| Compound | Case | Method | Remark | E(TS) − E(adsorbed state) [eV] | Transition-state energy vs. reactants at infinite separation [eV] | Eb,rev [eV] |
|---|---|---|---|---|---|---|
| Si(111), with one H on each top Si atom | etch step (*Si)3SiF + HF(g) → (*Si)2SiF2 + *SiH (HF breaking the Si-Si back bond), 1.15 nm² cell | RPBE//r2SCAN+rVV10 | r2SCAN+rVV10 missed its lab check on barriers | 1.98 | 1.89 | 1.93 |